Calculated properties

Task: estimate the DFT-HSE06 result for NaORb [P4/nmm].
Answer: calculated E_g^dir 3.93 eV

Task: estimate the DFT-r2SCAN result for CuO4Sr2 [I4/mmm].
Answer: ρ_calc 5.54 g cm⁻³, decomposition energy (negative if stable) 33 meV atom⁻¹ and atomization energy per atom 4.71 eV atom⁻¹

Q: What does r²SCAN, with independent particles give for CaGa2Mg2Sn2 [Immm]?
A: The film k at 193 nm is 2.07 and the optical constant n of the film at a wavelength of 193 nm is 0.59.

Task: estimate the DFT-r2SCAN result for the (110) face of ordered Sc2Mg0.5Zn2.5 [P4/mmm].
Answer: surface energy per unit area 1.31 J m-2

Q: What does r²SCAN with the coupling to phonons give for BCoW [Pnma]?
A: The γ (r2SCAN) is 1.39 mJ/(mol K²).

Q: What does Boltzmann equation in PET-MAD, on a structure that the potential relaxed and DFT didn't give for beta-NOTa [P21/c] (temperature: 300, grain: 20)?
A: The average lattice thermal conductivity at 300 K for a grain size of 20 nm (BTE, machine-learning potential) is 7.39 W/(m K).

Q: What does DFT-HSE06 give for HN2P [P212121]?
A: The total magnetic moment per atom is 0.00 μ_B/atom.

Q: What does TASK give for AlCdSbTe [R3m]?
A: The excess of the minimum direct energy gap over E_g (DFT, TASK functional) is 0.00 eV.

Task: estimate the DFT-HSE06 result for N2SeTh2 [P-3m1].
Answer: calculated bandgap 2.34 eV

Q: What does HSE06+D3 give for F3IO [P212121] (remark: with a line 76% as strong at 649 cm⁻¹)?
A: The position of the strongest Raman peak above 50 cm⁻¹ (HSE06) is 788 cm-1.

Task: estimate the r²SCAN+rVV10 result for the (10-10) face of Li3Sn4Zn2 [P63/mmc].
Answer: work function Φ 3.94 eV

Q: What does DFT-HSE06 give for Mg3MnTe4 [P-4m2]?
A: The calculated E_g^dir is 3.28 eV.

Q: What does DFT-r2SCAN give for the (100) face of NaS2 [I-42d] (remark: perhaps lowered by a distortion)?
A: The surface energy per unit area is 0.33 J m-2.

Task: estimate the DFT-r2SCAN result for RhSn3Sr [I4mm].
Answer: total magnetic moment per atom 0.00 μ_B/atom

Q: What does first-order quasi-harmonic phonons in HSE06 (with r²SCAN's k-mesh correction) give for AlO6ScZn3 [R3m]?
A: The degree of cancellation of the positive part of the thermal expansion by negative-γ phonon modes at 300 K with the HSE06 hybrid functional is 8 %.

Task: estimate the r²SCAN0 result for SrCa2O3 [P-3m1] (remark: without LO-TO splitting).
Answer: maximum zone-center phonon frequency (no LO-TO splitting) 521 cm-1

Task: estimate the r²SCANh result for ordered Mg0.75Zn0.25Se [P-43m].
Answer: high-frequency relative permittivity 4.57, frequency of the softest optical mode at the Brillouin-zone center 80 cm-1 and maximum phonon frequency ω_max at Γ (with NAC) 342 cm-1

Task: estimate the DFT-r2SCAN result for the (10-10) face of Co2Ga9La [P6/mmm] (spin-unpolarized).
Answer: work function Φ 3.52 eV

Q: What does DFT-r2SCAN give for AlHf4N3 [P63/mmc]?
A: The bulk resistivity at room temperature is 48.8 μΩ·cm.

Q: What does phonons at Γ and the response to a field (r²SCAN) give for ordered Sc2Se0.5S2.5 [Cm] (temperature: 600, bands: hse06, carriers: electrons, doping: 19)?
A: The static permittivity entered in the AMSET transport calculation is 20.8 and the effective phonon energy for polar optical scattering is 43 meV.

Q: What does phonons at Γ and the response to a field (r²SCAN+rVV10) give for S2Zr [P-3m1]?
A: The static permittivity entered in the AMSET transport calculation is 30.1 and the effective phonon energy for polar optical scattering is 43 meV.

Q: What does AMSET without the carriers' screening of phonons (r²SCAN's bands fitted to HSE06's, with spin-orbit coupling) give for CuGa3P2Se2 [P-4m2]?
A: The POP share of the total hole scattering rate at 600 K (pure crystal) is 93 %, the AMSET p-type PF_best/PF_worst at 600 K and the optimal doping for the best axis is 11.9, the peak thermoelectric power factor (PF) for holes along the most favorable axis calculated with AMSET at 600 K is 32.6 μW/(cm K²), the σ (p = 10¹⁹ cm⁻³, 600 K, AMSET) is 35 S/cm and the μ_p from AMSET at 600 K and 10¹⁹ holes/cm³ is 22 cm²/(V s).

Task: estimate the DFT-r2SCAN result for the (100) surface of SrDy2O4 [Pnma].
Answer: surface energy per unit area 1.18 J m-2

Task: estimate the DFT-HSE06 result for Ge2O5Sr [C2/c].
Answer: calculated E_g^dir 4.85 eV